1. β-Si3N4(0001) functionalized with Si-H (6.0 nm⁻²) and NH (6.0 nm⁻²), reaction Si-H* + MoCl5 → Si-Cl* + MoHCl4, 1.50 nm² supercell, gas pressure 10 Pa: transition-state theory on r²SCAN+rVV10 (remark: this method missed its lab check on sticking probabilities; includes a rearrangement of the surface; the adsorbed molecule has a nearly broken bond; with estimated vibrations) lg(r_net / s⁻¹) per site, competing pathways excluded, T = 150 °C -5.8, lg(r_net / s⁻¹) per site, competing pathways excluded, T = 250 °C -5.0, lg(r_net / s⁻¹) per site, competing pathways excluded, T = 350 °C -4.4, lg(r_net / s⁻¹) per site, competing pathways excluded, T = 450 °C -4.0
2. pristine Cu(110), reaction C4H9S* → C4H9* + S* at a full inhibitor layer of butanethiol (bound by BuSH → C4H9S* + ½ H2; 5.6 per nm²), A = 1.08 nm² per cell: transition-state theory on optB88-vdW//r²SCAN+rVV10 (remark: r2SCAN+rVV10 missed its lab check on layers' densities and losses; a surface atom is also pulled from its site; other bonds change too; the product can fall back, so it assumes a further step that takes 1 s; the products may lie far above their lowest places; with estimated vibrations) lg(r_net / s⁻¹) per site, competing pathways excluded, T = 150 °C -2.9, lg(r_net / s⁻¹) per site, competing pathways excluded, T = 250 °C -2.3, lg(r_net / s⁻¹) per site, competing pathways excluded, T = 350 °C -1.9, lg(r_net / s⁻¹) per site, competing pathways excluded, T = 450 °C -1.6